First-principles data

ordered W0.25Mo0.75Se2 in P-6m2, no. 187, uniaxial strain ε = +1.5% along [11-20] / r2SCANh / computed smallest direct gap: 1.679 eV
ZrNbCB in P4/mmm, no. 123 / WC / density of states within about 0.2 eV of the Fermi level: 0.237 states/eV per atom / mean Fermi velocity: 4.270 10⁵ m/s